Calculated properties

According to MACE-MPA-0 (machine-learned potential), tetragonal LiLa₂AuO₂Te₂ (P4̄m2) (biaxially strained by +0.75% in the (001) plane) has a volume of 22 Å³/atom.